First-principles data

| compound | symmetry | method | ΔE to next VB (same spin) [eV] |
|---|---|---|---|
| marcasite sodium superoxide | - | r²SCAN | 0.00 |
| SrCuZn(PO4)2 | P-1, triclinic | r²SCAN | 0.26 |
| NiFeTa4O12 | Cmmm, orthorhombic | r²SCAN+U | 0.99 |
| Sr3Fe2TeO9 | P-3m1 | r²SCAN+U | 0.00 |
| Bi5Os2O12 | C2/m, monoclinic | r²SCAN | 0.23 |
| BiCm3O3 | C2/m | r²SCAN | 0.01 |
| K2CeAlSi4O12 | C2/c, monoclinic | r²SCAN+U | 0.00 |
| Cm4Po3S4 | C2/m, monoclinic | r²SCAN+rVV10 | 0.31 |